[DFT-r2SCAN] TiNiSi2 in No. 47, Zn_{Ni}, 1 in 8: near-Fermi-level density of states (DOS, window half-width ≈ 0.4 eV) = 0.437 states/eV per atom
[DFT (LDA)] PdTaNbS6, 2D form: near-Fermi-level density of states (DOS, window half-width ≈ 0.4 eV) = 0.149 states/eV per atom
[DFT-PBEsol] WMo6C7 in P-6m2, V substituting for Mo (site 1 of 3), 16.7% V: near-Fermi-level density of states (DOS, window half-width ≈ 0.4 eV) = 0.317 states/eV per atom
[DFT-PBE] LaHg2 in No. 191, under -3% of biaxial strain in the (0001) plane: near-Fermi-level density of states (DOS, window half-width ≈ 0.4 eV) = 0.830 states/eV per atom
[DFT-r2SCAN] YNiPt4 in No. 65: near-Fermi-level density of states (DOS, window half-width ≈ 0.4 eV) = 0.752 states/eV per atom
[revPBE] Co2NiAgAl4 in No. 47, Au_{Co} (site 1 of 2), 25% Au: near-Fermi-level density of states (DOS, window half-width ≈ 0.4 eV) = 0.432 states/eV per atom, spin polarization near EF = -15.08 %, net spin magnetization integrated over the cell = 1.739 μB, maximum spin magnetic moment on a single atom = 0.749 μB
[DFT-PBE] InCu3O2 in No. 166, Mn_{Cu}, 1 in 12: near-Fermi-level density of states (DOS, window half-width ≈ 0.4 eV) = 0.170 states/eV per atom, spin polarization near EF = -47.92 %, net spin magnetization integrated over the cell = 4.034 μB, maximum spin magnetic moment on a single atom = 3.778 μB
[DFT-PBEsol] BaPd2PAs in P4/mmm, S substituting for P, 25% S (remark: doubtful): near-Fermi-level density of states (DOS, window half-width ≈ 0.4 eV) = 0.421 states/eV per atom